First-principles data

Within HSE06, the (001) surface of HfZrCuSi4 [Cmcm] (5.5 Å film) is found to have a work function Φ of 4.4 eV.
a (100)-oriented Au3 In2 Pd1 surface [C2/m, no. 12] (thickness t = 17.8 Å) was studied in PBEsol, where its work function Φ equals 4.5 eV.
Within HSE06, a (110)-oriented Ca1 Cu1 O2 surface [Cmmm, no. 65] (thickness t = 18.9 Å) is found to have a work function Φ of 6.3 eV.
The (110) surface of Ti2Nb3N5 [I4/mmm] (8.6 Å film) was studied in HSE06, where its work function Φ equals 2.8 eV.